Simulation summary

SnSSe (Pmn21)
functional: rVV10
calculated smallest direct gap: 0.439 eV

Ca2MgPAs (Cmc2_1, No. 36)
functional: DD-PBE0
calculated smallest direct gap: 2.272 eV

ScInAl2N4 (R-3m, No. 166), pressure: 5 GPa
functional: HSE06
calculated smallest direct gap: 3.626 eV

HfZrS3Se (Pm, No. 6), under uniaxial strain of +2% in the [001] direction, other dimensions fixed
functional: HSE06+D3
calculated smallest direct gap: 1.748 eV
energy relative to the unstrained cell: 3.766 meV/atom
uniaxial stress, positive in tension: 2.569 GPa

CsNaH2I4 (I422)
functional: HSE06
calculated smallest direct gap: 3.786 eV

Cd4S3Te (P-4m2)
functional: vdW-DF2
remark: doubtful: the gap is so narrow that the bands may be crossed or inverted
calculated smallest direct gap: 0.089 eV

rock-salt MgSe (Fm-3m)
functional: HSE03
calculated smallest direct gap: 3.366 eV
experiment: MgSe (zinc blende, F-43m): band gap = 4.05 eV (300 K)

CaSiF6 (Fm-3m, No. 225), at the lattice parameters of CaTiF6
functional: r²SCAN
calculated smallest direct gap: 7.702 eV

MgCdSeTe (I2_12_12_1, No. 24)
functional: HSE06
calculated smallest direct gap: 2.146 eV

ordered Ba0.8Sr0.2O (I4/m, No. 87)
functional: DD-r2SCANH
calculated smallest direct gap: 4.575 eV

Na2YGaS4 (I-4, No. 82)
functional: HISS
calculated smallest direct gap: 4.670 eV

MgSnP2 (I-42d, No. 122), +1.2% axial strain in the [110] direction
functional: HSE06
calculated smallest direct gap: 2.054 eV

chalcopyrite ZnSnN2 (I-42d), +2% uniaxial strain along [001]
functional: HSE06
calculated smallest direct gap: 1.118 eV

MgZn6Se6Te (R3m, No. 160), at the lattice parameters of MgCd6Se6Te
functional: HISS
calculated smallest direct gap: 1.226 eV

BeCd3Se4 (I-42m)
functional: SCAN0
calculated smallest direct gap: 2.938 eV

Rb2Mg2PSb (P4mm, No. 99)
functional: HSE06
calculated smallest direct gap: 1.767 eV